compound  space group  theory  magnetic moment [μ_B/atom]
LaTe3Y  Cmcm  HSE06  0.00